Compound; Space group; Case; Theory; Remark; Result
quartz (silica); P3₂21; tin on the silicon site (Sn_{Si}), charge -1, spin 1/2, about C1 symmetry, nucleus: O with 1 Si at 1.58 Å and 1 Sn at 1.98 Å, 1.98 Å from the atom with the most spin; HSE06; a lower, rearranged state exists; "isotropic ¹⁷O hyperfine coupling a -46.1 MHz; axial ¹⁷O hyperfine coupling b (A∥ = a + 2b) -6.27 MHz; quadrupole coupling eQVzz/h of ¹⁷O -4.63 MHz; field-gradient asymmetry η 0.52; net spin on the atom (in its Voronoi cell) 0.040 electrons; net s spin on the atom (in its PAW sphere) 0.005 electrons"
monoclinic hafnium oxide; -; oxygen divacancy (V_{O}–V_{O}), charge -1, spin 1/2, on the O site with 4 Hf at a mean 2.20 Å and the O site with 4 Hf at a mean 2.20 Å, about Ci symmetry, nucleus: O with 3 Hf at 2.05 to 2.10 Å, 2.05 Å from the atom with the most spin, mean of 2 alike; r2SCAN on HSE06 geometries; in a test radical the isotropic part was over 25% off the all-electron value; "isotropic ¹⁷O hyperfine coupling a 0.69 MHz; axial ¹⁷O hyperfine coupling b (A∥ = a + 2b) -1.74 MHz"
monoclinic zirconia; P2₁/c; nitrogen on the oxygen site (N_{O}), charge 0, spin 1/2, on the O site with 3 Zr at a mean 2.09 Å, about C1 symmetry, nucleus: O with 3 Zr at 2.04 to 2.17 Å, 2.79 Å from the atom with the most spin; HSE06; this charge is never the stable one; "isotropic ¹⁷O hyperfine coupling a -11.4 MHz; axial ¹⁷O hyperfine coupling b (A∥ = a + 2b) -5.68 MHz; net spin on the atom (in its Voronoi cell) 0.033 electrons; net s spin on the atom (in its PAW sphere) 0.002 electrons; net p spin on the atom (in its PAW sphere) 0.028 electrons"
IGZO; P2/m; oxygen–aluminum defect pair (Oᵢ–Al_{Zn}), Ga and Zn ordered in rows, charge 0, spin 1/2, about C1 symmetry, nucleus: O with 1 Al at 1.82 Å, 1 Ga at 1.82 Å, 1 O at 2.05 Å and 1 Zn at 2.24 Å, part of the defect, 2.05 Å from the atom with the most spin; DD-PBE0 on HSE06 geometries; this charge is never the stable one; "isotropic ¹⁷O hyperfine coupling a -82.5 MHz; axial ¹⁷O hyperfine coupling b (A∥ = a + 2b) -71.0 MHz; net spin on the atom (in its Voronoi cell) 0.427 electrons"
α-alumina; -; copper on the aluminum site (Cu_{Al}), charge -1, spin 1/2, about C1 symmetry, nucleus: O with 3 Al at 1.83 to 1.94 Å and 1 Cu at 1.92 Å, 1.92 Å from the atom with the most spin, mean of 2 alike; PBEsol on HSE06 geometries; -; "isotropic ¹⁷O hyperfine coupling a -40.7 MHz; axial ¹⁷O hyperfine coupling b (A∥ = a + 2b) -17.1 MHz; quadrupole coupling eQVzz/h of ¹⁷O 2.41 MHz; net spin on the atom (in its Voronoi cell) 0.100 electrons"
magnesium oxide; Fm3̄m; boron on the magnesium site (B_{Mg}), charge 0, spin 1/2, about C3v symmetry, nucleus: O with 1 B at 1.53 Å and 5 Mg at 2.09 to 2.38 Å, 1.53 Å from the atom with the most spin, mean of 3 alike; HSE06; -; "isotropic ¹⁷O hyperfine coupling a -62.1 MHz; axial ¹⁷O hyperfine coupling b (A∥ = a + 2b) -5.98 MHz; quadrupole coupling eQVzz/h of ¹⁷O -4.31 MHz; field-gradient asymmetry η 0.05; net spin on the atom (in its Voronoi cell) 0.043 electrons; net s spin on the atom (in its PAW sphere) 0.006 electrons"
HZO; Pc; missing hafnium atom (V_{Hf}), polar orthorhombic phase, Hf and Zr in alternate (001) planes, charge -3, spin 1/2, about C1 symmetry, nucleus: O with 1 Hf at 2.11 Å, 1 Zr at 2.14 Å and 1 O at 2.20 Å, with the most spin; r2SCAN on HSE06 geometries; "this charge is never the stable one; in a test radical the isotropic part was over 25% off the all-electron value"; "isotropic ¹⁷O hyperfine coupling a -92.0 MHz; axial ¹⁷O hyperfine coupling b (A∥ = a + 2b) -118 MHz"
zincite (zinc oxide); -; gold on the zinc site (Au_{Zn}), charge 0, spin 1/2, about Cs symmetry, nucleus: O with 3 Zn at 1.97 to 1.98 Å and 1 Au at 2.25 Å, 2.25 Å from the atom with the most spin; DD-PBE0 on HSE06 geometries; -; "isotropic ¹⁷O hyperfine coupling a -73.3 MHz; axial ¹⁷O hyperfine coupling b (A∥ = a + 2b) -36.6 MHz; quadrupole coupling eQVzz/h of ¹⁷O -4.03 MHz; net spin on the atom (in its Voronoi cell) 0.219 electrons"
rutile (titanium dioxide); -; hydrogen–hydrogen defect pair (Hᵢ–Hᵢ), charge 0, spin 1, about C1 symmetry, nucleus: O with 3 Ti at 1.88 to 2.03 Å, 2.03 Å from the atom with the most spin; DD-PBE0 on HSE06 geometries; -; "isotropic ¹⁷O hyperfine coupling a 2.83 MHz; axial ¹⁷O hyperfine coupling b (A∥ = a + 2b) -1.27 MHz; net spin on the atom (in its Voronoi cell) 0.013 electrons"
argutite (germanium dioxide); -; missing germanium atom (V_{Ge}), charge 0, spin 1, about Cs symmetry, nucleus: O with 2 Ge at 1.73 to 1.77 Å, 2.49 Å from the atom with the most spin; HSE06; "a lower, rearranged state exists; the state is in doubt; the ground state is unsure"; "isotropic ¹⁷O hyperfine coupling a 1.80 MHz; axial ¹⁷O hyperfine coupling b (A∥ = a + 2b) -1.93 MHz; quadrupole coupling eQVzz/h of ¹⁷O -8.51 MHz; field-gradient asymmetry η 0.58; net spin on the atom (in its Voronoi cell) 0.021 electrons; net p spin on the atom (in its PAW sphere) 0.019 electrons"
bixbyite In2O3; Ia-3; Ti on In's site next to a vacancy of In, charge -1, spin 1/2, on the In site with 6 O at a mean 2.18 Å and the In site with 6 O at a mean 2.19 Å, about C1 symmetry, nucleus: O with 4 In at 2.17 to 2.25 Å, 2.72 Å from the atom with the most spin; r2SCAN on HSE06 geometries; "this charge is never the stable one; in a test radical the isotropic part was over 25% off the all-electron value"; "isotropic ¹⁷O hyperfine coupling a -5.32 MHz; axial ¹⁷O hyperfine coupling b (A∥ = a + 2b) -9.94 MHz"
β-gallium oxide; C2/m; nitrogen–nitrogen defect pair (N_{O}–N_{O}), charge +1, spin 1/2, on the O site with 3 Ga at a mean 1.87 Å and the O site with 3 Ga at a mean 1.87 Å, about C2h symmetry, nucleus: O with 4 Ga at 1.87 to 2.08 Å, 2.7 Å from the atom with the most spin, mean of 4 alike; r2SCAN on HSE06 geometries; "this charge is never the stable one; in a test radical the isotropic part was over 25% off the all-electron value"; "isotropic ¹⁷O hyperfine coupling a 0.26 MHz; axial ¹⁷O hyperfine coupling b (A∥ = a + 2b) -4.12 MHz"
tetragonal rutile tin dioxide; -; titanium on the tin site (Ti_{Sn}), charge +1, spin 1/2, about C2v symmetry, nucleus: O with 1 Ti at 1.97 Å and 2 Sn at 2.09 Å, 2.79 Å from the atom with the most spin, mean of 4 alike; HSE06; -; "isotropic ¹⁷O hyperfine coupling a -3.20 MHz; axial ¹⁷O hyperfine coupling b (A∥ = a + 2b) -4.13 MHz; quadrupole coupling eQVzz/h of ¹⁷O 4.42 MHz; field-gradient asymmetry η 0.39; net spin on the atom (in its Voronoi cell) 0.022 electrons; net s spin on the atom (in its PAW sphere) 0.001 electrons"
hafnium silicate; I4₁/amd; hydrogen–nitrogen defect pair (Hᵢ–N_{O}), charge +1, spin 1/2, about C1 symmetry, nucleus: O with 1 Si at 1.61 Å and 2 Hf at 2.18 to 2.26 Å, 2.54 Å from the atom with the most spin; HSE06; this charge is never the stable one; "isotropic ¹⁷O hyperfine coupling a -7.83 MHz; axial ¹⁷O hyperfine coupling b (A∥ = a + 2b) -7.64 MHz; quadrupole coupling eQVzz/h of ¹⁷O 3.44 MHz; field-gradient asymmetry η 0.60; net spin on the atom (in its Voronoi cell) 0.042 electrons; net s spin on the atom (in its PAW sphere) 0.001 electrons"